formula	space group	system	method	remark	result
quartz (silica)	P3221, No. 154	Hf at the Si position adjacent to an interstitial H atom, charge 0, spin 1/2, about C1 symmetry, nucleus: O with 1 Si at 1.60 Å and 1 Hf at 1.92 Å, 2.3 Å from the atom with the most spin	HSE06	this charge is never the stable one	isotropic part of the ¹⁷O hyperfine tensor -40.3 MHz; electron–nuclear dipolar coupling constant T for ¹⁷O (A∥ = A_iso + 2T) -6.49 MHz; ¹⁷O quadrupolar coupling constant C_Q -2.90 MHz; asymmetry parameter η 0.11; ∫(ρ↑ − ρ↓) dV over the atom's Voronoi cell 0.038 electrons; site-projected net spin of s character (PAW sphere) 0.005 electrons
monoclinic hafnium oxide	P21/c, No. 14	Ti at the Hf position adjacent to a vacancy on the O sublattice, charge -1, spin 1/2, on the O site with 3 Hf at a mean 2.08 Å, about C1 symmetry, nucleus: O with 3 Hf at 2.10 to 2.22 Å and 1 Ti at 2.19 Å, 2.19 Å from the atom with the most spin	PBEsol on HSE06 geometries	-	isotropic part of the ¹⁷O hyperfine tensor 2.71 MHz; electron–nuclear dipolar coupling constant T for ¹⁷O (A∥ = A_iso + 2T) 1.49 MHz; ¹⁷O quadrupolar coupling constant C_Q 0.81 MHz; ∫(ρ↑ − ρ↓) dV over the atom's Voronoi cell 0.019 electrons
sapphire (alumina)	-	C at the O position, charge +1, spin 1/2, about C1 symmetry, nucleus: O with 1 C at 1.56 Å and 3 Al at 1.86 to 2.06 Å, 1.56 Å from the atom with the most spin	HSE06	this charge is never the stable one	isotropic part of the ¹⁷O hyperfine tensor -2.73 MHz; electron–nuclear dipolar coupling constant T for ¹⁷O (A∥ = A_iso + 2T) -6.52 MHz; ¹⁷O quadrupolar coupling constant C_Q -8.49 MHz; asymmetry parameter η 0.37; ∫(ρ↑ − ρ↓) dV over the atom's Voronoi cell 0.027 electrons; net p-electron spin within the atom's projector augmented-wave sphere 0.014 electrons